AgNbSe₃ (space group Cmcm) by r2SCAN → magnetization M 0.00 μB/atom